Calculated properties

When NaAlSe₂ (I-42d, #122) is calculated with MACE-MPA-0+D3(BJ) (machine-learned potential), the formation energy is -1.0 eV per atom. When CaLaSe₂ (P4/mmm, #123) is calculated with DFT (PBEsol), the formation energy is -2.0 eV per atom. In experiments on CaMoO4 (I41/a), the formation enthalpy is -1546 kJ/mol (powellite, tetragonal, 298 K). We ran HSE06 hybrid DFT on scheelite-type CaMoO4 (I41/a) and found that its formation energy is -2.6 eV per atom. Experiment gives SiO2 (C2/c) a formation enthalpy of -907.6 kJ/mol (coesite, 298 K). When coesite (SiO₂) is calculated with WC (remark: doubtful: it includes the strain energy of another functional's geometry), the formation energy is -2.7 eV per atom. We ran HSE06 hybrid DFT on NiCuIn₄ (P4/mmm, #123) (remark: doubtful: it includes the strain energy of another functional's geometry) and found that its formation energy is -0.1 eV per atom. We ran DFT (PBEsol) on LiSr₂RuO₆ (I4/m, #87) (remark: doubtful) and found that its formation energy is -2.0 eV per atom. We ran HSE06 hybrid DFT on InGeTe₃ (P2₁/m, #11) (remark: doubtful: it includes the strain energy of another functional's geometry) and found that its formation energy is -0.1 eV per atom. When W4CoCuAl10 (Pmmm) is calculated with PET-OMat-S (machine-learned potential), the formation energy is -0.1 eV per atom. When WPtNi₂ (I-4m2, #119) is calculated with vdW-DF-C09 (remark: doubtful: it includes the strain energy of another functional's geometry), the formation energy is -0.2 eV per atom. When Pd3Tl2SeS (R3m) is calculated with r2SCAN meta-GGA, the formation energy is -0.4 eV per atom. We ran PET-OMat-S (machine-learned potential) on Mg₅Hf₃ (P4/mmm, #123) and found that its formation energy is 0.0 eV per atom. We ran r2SCAN meta-GGA on La₂Ti₂SiO₉ (C2/m, #12) and found that its formation energy is -3.5 eV per atom. When NbVO5 (P-1) is calculated with DFT-LDA (remark: doubtful: it includes the strain energy of another functional's geometry), the formation energy is -2.8 eV per atom. When Zr₃TiO₈ (Cm, #8) is calculated with DFT (PBEsol), the formation energy is -3.4 eV per atom. When W₅Mo₂C₇ (P-6m2, #187) is calculated with HSE06 hybrid DFT (remark: doubtful: it includes the strain energy of another functional's geometry), the formation energy is -0.2 eV per atom. When TaNbW₄ (P-1, #2) is calculated with r2SCAN meta-GGA, the formation energy is -0.1 eV per atom. When WCr (Pm-3m, #221) is calculated with PET-OMat-S (machine-learned potential), the formation energy is 0.0 eV per atom. We ran DFT (PBEsol) on SrRu₂Ge₂ (I4/mmm, #139) and found that its formation energy is -0.5 eV per atom. We ran r2SCAN meta-GGA on Cd₃Zn₃TeS₃Se₂ (Cm, #8) and found that its formation energy is -0.8 eV per atom. We ran DFT (PBEsol) on Sr3CaPt2Cu2Al8 (Cm) and found that its formation energy is -0.5 eV per atom. We ran r2SCAN meta-GGA on tetragonal Cs₂AgF₄ and found that its formation energy is -2.3 eV per atom. We ran HSE06+D3(BJ) on a nanosheet of Hf₅S₇Se₃ (Cm, #8) (1-layer) (remark: doubtful: it includes the strain energy of another functional's geometry) and found that its formation energy is -1.6 eV per atom. We ran DFT (PBEsol) on YCuPb (P63mc) and found that its formation energy is -0.5 eV per atom. When CaY₂Cu₆ (P6/mmm, #191) is calculated with r2SCAN meta-GGA, the formation energy is -0.2 eV per atom.